Calculated properties

SrK$_{6}$O$_{4}$ [P$\bar{4}$3m, no. 215]
functional: an independent-particle absorption spectrum (r2SCAN, shifted to HSE06's gap)
birefringence at 589 nm: 0.000
refractive index at 589 nm: 1.71
computed height of the onset of absorption above the band gap: 0.67 eV

BaCuTeF [P4/nmm]
functional: an independent-particle absorption spectrum (r2SCAN+rVV10, shifted to HSE06's gap)
birefringence at 589 nm: 0.284
refractive index at 589 nm: 2.68
computed height of the onset of absorption above the band gap: 0.70 eV

Mg3MoN4 [Pmn21]
functional: an independent-particle absorption spectrum (r2SCAN, shifted to HSE06's gap)
birefringence at 589 nm: 0.032
refractive index at 589 nm: 2.37
computed height of the onset of absorption above the band gap: 0.07 eV

TeI [C2/m, no. 12]
functional: an independent-particle absorption spectrum (r2SCAN+rVV10, shifted to HSE06's gap)
birefringence at 589 nm: 1.485
refractive index at 589 nm: 4.80
computed height of the onset of absorption above the band gap: 0.33 eV

CuK$_{5}$As$_{2}$ [P6$_{3}$/mmc, no. 194]
functional: an independent-particle absorption spectrum (r2SCAN+rVV10, shifted to HSE06's gap)
birefringence at 589 nm: 1.160
refractive index at 589 nm: 3.13
computed height of the onset of absorption above the band gap: 0.65 eV

TiThBr$_{4}$Cl$_{4}$ [I$\bar{4}$, no. 82]
functional: an independent-particle absorption spectrum (r2SCAN+rVV10, shifted to HSE06's gap)
birefringence at 589 nm: 0.067
refractive index at 589 nm: 2.08
computed height of the onset of absorption above the band gap: 0.04 eV

SrSbS2F [P21/m]
functional: an independent-particle absorption spectrum (r2SCAN+rVV10, shifted to HSE06's gap)
birefringence at 589 nm: 1.275
refractive index at 589 nm: 3.19
computed height of the onset of absorption above the band gap: 0.00 eV

ZrCs$_{4}$Te$_{3}$Se [P2$_{1}$/m, no. 11]
functional: an independent-particle absorption spectrum (r2SCAN+rVV10, shifted to HSE06's gap)
birefringence at 589 nm: 0.112
refractive index at 589 nm: 2.33
computed height of the onset of absorption above the band gap: 0.09 eV

Ca4AsCl5 [P-3m1]
functional: an independent-particle absorption spectrum (r2SCAN, shifted to HSE06's gap)
birefringence at 589 nm: 0.015
refractive index at 589 nm: 1.97
computed height of the onset of absorption above the band gap: 0.00 eV

YOBr$_{2}$ [C2/m, no. 12]
functional: an independent-particle absorption spectrum (r2SCAN+rVV10, shifted to HSE06's gap)
birefringence at 589 nm: 0.424
refractive index at 589 nm: 2.05
computed height of the onset of absorption above the band gap: 0.30 eV

AgGaTeSe [I212121]
functional: an independent-particle absorption spectrum (r2SCAN+rVV10, shifted to HSE06's gap)
birefringence at 589 nm: 0.087
refractive index at 589 nm: 3.25
computed height of the onset of absorption above the band gap: 0.09 eV

NaMgAs [P4/nmm]
functional: an independent-particle absorption spectrum (r2SCAN+rVV10, shifted to HSE06's gap)
birefringence at 589 nm: 0.090
refractive index at 589 nm: 3.06
computed height of the onset of absorption above the band gap: 0.04 eV